Simulation summary

free-standing (110) slab of polar orthorhombic (Pca21) ZrO2 with 8 cation layers, clean slab at -3% equibiaxial strain, polar axis along [001]
functional: r²SCAN on r²SCAN+rVV10 geometries
remark: not checked against measurements; it may have no barrier to the lower form; only metastable
surface energy (mean of both faces, relative to the equally strained crystal): 1.79 J m⁻²
excess energy over the strain-free bulk monoclinic polymorph (P21/c): 636.3 meV per cation
magnitude of the vacuum-level offset between the two faces: 0.87 eV

Si-terminated fluorite CoSi2(111)/O/Si-terminated fluorite CoSi2(111) junction with 8.2 O atoms/nm², bottom layer named first, in-plane close-packed rows parallel, upper lead aligned with lower lead
functional: RPBE
remark: the same calculation in r2SCAN missed its lab check; an idealized interface; the parted faces rebuild; a lower structure may exist
W_sep at the weakest cut: 0.99 J m⁻²

amorphous In-Ga oxide (In:Ga = 3:1), In atom (bonded to 5 O; to 6 O without the defect; 2.04 Å from the defect) at an O vacancy holding one H (charge -1; as H on metal; the missing O was bonded to 1 In and 2 Ga; nearest metals Ga at 1.7 Å, Ga at 1.9 Å, In at 2.0 Å, In at 3.2 Å and Ga at 3.2 Å)
functional: HSE06 on r²SCAN geometries
remark: such values missed their lab check, which had only other elements; a learned potential made the glass; it may ionize in a larger cell; metals trap two of the electrons, and in HSE06 such forms are almost never as stable as charge +1; the sign means little, as η is near 1
C_Q(¹¹⁵In): 122 MHz

bromine loss from adsorbed SiH2Br (SiH2Br* → SiH2* + Br*) on the Si/Ti-terminated C54-TiSi2(131) slab with bulk axes a < b < c
functional: RPBE//rev-vdW-DF2
remark: not checked against measurements
ΔE of reaction with adsorbates at infinite separation: -0.95 eV

amorphous Ta2O5 film surface with an areal OH density of 4.7/nm², reaction [C4H9O3P]H* + Ru(EtCp)2 → [C4H9O3P]Ru(EtCp)* + EtCpH (Ru(EtCp)2 = bis(ethylcyclopentadienyl)ruthenium) at a full inhibitor layer of butylphosphonic acid (bound by BuPO3H2 + OH* → PC4H10O3* + H2O; 4.7 per nm²), less one molecule per cell,, surface cell area 1.27 nm², p = 10 Pa
functional: transition-state theory on rev-vdW-DF2//r²SCAN+rVV10
remark: not checked against measurements; from a constrained structure, not a true saddle; one patch of a glass that a learned potential made; the reference layer relaxed to a lower form; the slab has a lower form; with estimated vibrations
activation energy for reaction out of the adsorbed state from the Arrhenius equation at 250 °C: 0.99 eV
common logarithm of the forward reaction rate coefficient (per second, from the adsorbed state) at 250 °C: 2.5
log10 of the reaction probability at 250 °C: -17.6

amorphous oxide of Ga and Zn in the atomic ratio 1:5, Ga atom (bonded to 4 O; 3.69 Å from the defect) at an O vacancy holding two H (charge 0; as two H on metals; the missing O was bonded to 2 Ga and 1 Zn; nearest metals Ga at 1.7 Å, Zn at 1.9 Å, Ga at 2.9 Å, Zn at 3.4 Å and Zn at 3.6 Å)
functional: LAK on r²SCAN geometries
remark: such values missed their lab check; a learned potential made the glass; includes a lasting rearrangement of the glass
⁷¹Ga quadrupolar coupling constant C_Q: 20.6 MHz

an antiparallel bilayer of HfS2 sliding from AbC AcB to AbC BaC stacking, sites lettered from the bottom, anions in capitals
functional: LDA
remark: not checked against measurements
monolayer C11^2D: 86.6 N/m
monolayer C12^2D: 15.0 N/m

MoP in P-6m2, dissolved Cu, rich limits from the elemental reference phases or the onset of spontaneous vacancy formation, neglecting secondary compound phases
functional: RPBE on r²SCAN geometries
remark: not checked against measurements
equilibrium activation energy for diffusion by the interstitial mechanism, relative to its most stable site (Mo-rich limit): 4.02 eV
equilibrium activation energy for diffusion by the interstitial mechanism, relative to its most stable site (P-rich limit): 4.18 eV